DFT results

## N₂SiTi₄ (Cmcm)
LDA results
average DOS within approximately ±0.4 eV of the Fermi level: 0.494 states/eV per atom

## MoS₈TiV₂ (Pmm2), neutral molybdenum on the vanadium site (Mo_V) (site 1 of 2), 24-atom cell
r2SCAN results
average DOS within approximately ±0.4 eV of the Fermi level: 0.356 states/eV per atom
spin polarization around the Fermi energy: -3.65 %
total spin magnetic moment of the cell: 4.125 μ_B
largest single-site spin moment (m_max): 0.996 μ_B

## CoMn₆Pt (P4/mmm), iridium atom occupying a cobalt lattice site (Ir_Co), 1 in 4
EV93 results
average DOS within approximately ±0.4 eV of the Fermi level: 1.326 states/eV per atom
spin polarization around the Fermi energy: 10.39 %
total spin magnetic moment of the cell: 17.18 μ_B
largest single-site spin moment (m_max): 2.114 μ_B

## PtSe₆Ta₂, neutral tantalum vacancy (V_Ta) in a sheet, 27-atom cell
HSE06 results
average DOS within approximately ±0.4 eV of the Fermi level: 0.129 states/eV per atom

## NbMoS2Se2 (Imm2)
SCAN+rVV10 results
average DOS within approximately ±0.4 eV of the Fermi level: 0.347 states/eV per atom

## CSc₂ (P3̄m1)
vdW-DF2 results
average DOS within approximately ±0.4 eV of the Fermi level: 0.882 states/eV per atom

## AlAu (P6₃/mcm)
optB88-vdW results
average DOS within approximately ±0.4 eV of the Fermi level: 0.208 states/eV per atom

## CN₅Nb₄V₂ (P3m1), sulfur atom occupying a nitrogen lattice site (S_N) (site 4 of 5), 1 in 20
r2SCAN results
average DOS within approximately ±0.4 eV of the Fermi level: 0.350 states/eV per atom